DFT results

NH2/NH-terminated β-Si3N4(0001) (6.0 NH2 nm⁻², 6.0 NH nm⁻²), gain peak (mostly the N-H stretch of hydrogen-bonded NH bonded to two Si) in the infrared difference spectrum (after less before, reacting groups only, field normal to the surface, 20 cm-1 line width) of the step N-H* + HfBr4 → N-HfBr3* + HBr, 1.5 nm² surface cell | r2SCAN+rVV10 (remark: not checked against measurements; the product may have lower forms) | IR band strength gained per cell, quoted for a single line with the same peak height 43 km/mol
α-cristobalite SiO2(101) surface with 4.9 single silanol groups per nm², gain peak (mostly the S-H stretch of weakly hydrogen-bonded SH bonded to Mo) in the infrared difference spectrum (after less before, reacting groups only, field normal to the surface, 20 cm-1 line width) of the step O-MoOCl3* + H2S → O-MoOCl2(SH)* + HCl (earlier: MoOCl4 binds at O-H and loses Cl as HCl), 1.6 nm² surface cell | r2SCAN+rVV10 (remark: not checked against measurements; the product may have lower forms) | IR band strength gained per cell, quoted for a single line with the same peak height 7.4 km/mol
Si(100)-2×1 saturated with one NH2 and one H per dimer (NH2 groups aligned on one side of the row), gain peak (mostly the antisymmetric N-H stretch of NH2 bonded to Si) in the infrared difference spectrum (after less before, reacting groups only, field normal to the surface, 20 cm-1 line width) of the step N-H* + SiMe3(NMe2) → N-SiMe3* + HNMe2, 1.2 nm² surface cell | r2SCAN+rVV10 (remark: not checked against measurements; the product may have lower forms) | IR band strength gained per cell, quoted for a single line with the same peak height 1.8 km/mol